- RbBe2CN3 (space group Cmcm): r²SCAN+rVV10 net magnetization 0.00 μB/atom
- potassium strontium cobalt fluoride (KSrCoF6) (space group P-1, no. 2): r²SCAN+U cell volume per atom 13.8 Å^3/atom
- niobium(IV) fluoride (space group I4/mmm, no. 139): r²SCAN+rVV10 maximum atomic magnetic moment μ_max 0.41 μ_B, volume magnetization μ0M 0.00 T, energy by which FM order is favored over the best competing order -96 meV per magnetic atom
- LiMnF3 (space group Pm-3m): r2SCAN maximum atomic magnetic moment μ_max 4.61 μ_B, volume magnetization μ0M 0.00 T, energy by which FM order is favored over the best competing order -8 meV per magnetic atom
- manganese palladium hydride (MnPdH3) (space group C2/c, no. 15): r2SCAN cell volume per atom 8.3 Å^3/atom
- diantimony triselenide (space group P-3m1, no. 164): r²SCANh calculated VBM–CBM gap 0.77 eV [lab value: Sb2Se3 (Pnma): band gap = 1.2 eV (300 K)]
- Eu3Pb intermetallic (space group Pm-3m, no. 221): r2SCAN maximum atomic magnetic moment μ_max 7.10 μ_B, volume magnetization μ0M 1.93 T, magnitude of the spin polarization at the Fermi level 48 %, energy by which FM order is favored over the best competing order 19 meV per magnetic atom
- lithium iron palladium nitride (LiFe6PdN2) (space group Immm, no. 71): r2SCAN net magnetization 1.68 μB/atom
- zinc beryllium nitride (ZnBe2N2) (space group P6_3mc, no. 186): r²SCANh E_f -0.79 eV per atom
- K2Ti6O12Se (space group C2/m, no. 12): r²SCAN+rVV10 bulk modulus B0 54 GPa
- Li2MnSe2 (space group Ibam): r²SCAN+rVV10 maximum atomic magnetic moment μ_max 4.17 μ_B, volume magnetization μ0M 0.00 T, energy by which FM order is favored over the best competing order -188 meV per magnetic atom
- strontium platinum phosphide (SrPtP) (space group P6_3/mmc, no. 194): r2SCAN net magnetization 0.00 μB/atom
- LiRhSi2O6 (space group C2/c, no. 15): HSE06 calculated direct band gap 3.92 eV
- diiron trioxide (space group C2, no. 5): r²SCAN+U density 4.86 g cm⁻³ [lab value: Fe2O3 (hematite, R-3c): density = 5.1 g/cm³ (natural mineral)]
- Zr2Tl intermetallic (space group I4/mcm, no. 140): r2SCAN net magnetization 0.00 μB/atom
- Ag9Ge2O8I (space group C2/m): r2SCAN cell volume per atom 16.6 Å^3/atom
- sodium cobalt oxide (space group Pna2_1, no. 33): r2SCAN maximum altermagnetic spin splitting 0.09 eV, average altermagnetic spin splitting 0.022 eV, energy by which the lowest altermagnetic ordering is favored over its best non-AM competitor 115.8 meV per magnetic atom
- barium zinc bromide (BaZnBr4) (space group I-42m, no. 121): r²SCAN+rVV10 net magnetization 0.00 μB/atom
- lithium molybdate(IV) (space group C2/m, no. 12): r²SCAN+U density 4.67 g cm⁻³, energy relative to competing phases 4 meV atom⁻¹ [lab value: Li2MoO3 (α, cubic, Fm-3m): density = 4.89 g/cm³ (X-ray density, X-ray diffraction)]
- sodium gallium selenide (Na2Ga2Se3) (space group C2/m, no. 12): r2SCAN E_f -1.02 eV per atom
- MgRh2Pb (space group Fm-3m): r2SCAN net magnetization 0.00 μB/atom
- Li7Ti2Ag6 intermetallic (space group P-3m1, no. 164): r2SCAN density 5.18 g cm⁻³, E_coh 2.56 eV per atom, density of states at the Fermi energy 0.495 per eV per atom
- cesium thallium bismuth bromide (CsTl2BiBr6) (space group P2_1/c, no. 14): r²SCAN+rVV10 net magnetization 0.00 μB/atom
- lithium manganese gallium oxide (LiMnGa2O5) (space group C2/m, no. 12): r²SCAN+U calculated VBM–CBM gap 2.11 eV